compound & functional & remark & interstitial H migration energy along [0001] [eV] & interstitial H migration energy along [4$\bar{5}$10] [eV] \\
\hline
H diffusion along the Σ7 (21-30)[0001] symmetric tilt grain boundary in hcp Ru & RPBE & the same calculation in r2SCAN missed its lab check & 0.13 & 0.89 \\